Simulation summary

Within DFT-r2SCAN, TlNpNbO6 in P-31c, No. 163 is found to have a ΔE_hull of 68 meV atom⁻¹, a cohesive energy per atom of 5.90 eV per atom, a mass density of 6.60 g/cc and a formation enthalpy with spin-orbit coupling of -2.585 eV per atom.